Simulation summary

antipolar orthorhombic Hf<sub>0.5</sub>Zr<sub>0.5</sub>O<sub>2</sub> (Pbca) with 6.25 cat.% Gd, 3.12 cat.% Si and charge-compensating oxygen vacancies (1.56% of O sites), zero stress, one Zr<sub>15</sub>Hf<sub>14</sub>Gd<sub>2</sub>SiO<sub>63</sub> special quasirandom structure (SQS) by r²SCAN+rVV10 (remark: not checked against measurements) => smallest pseudocubic lattice constant 5.040 Å, intermediate pseudocubic lattice parameter 5.095 Å, largest of the three pseudocubic cell lengths 5.241 Å
ZrO<sub>2</sub> in the antipolar Pbca structure, dual-substituted on the cation sublattice with 3.12% Sc and 3.12% Ta, zero stress, one Zr<sub>30</sub>ScTaO<sub>64</sub> special quasirandom structure (SQS) by DFT (PBEsol) (remark: not checked against measurements) => smallest pseudocubic lattice constant 5.014 Å, intermediate pseudocubic lattice parameter 5.065 Å, largest of the three pseudocubic cell lengths 5.241 Å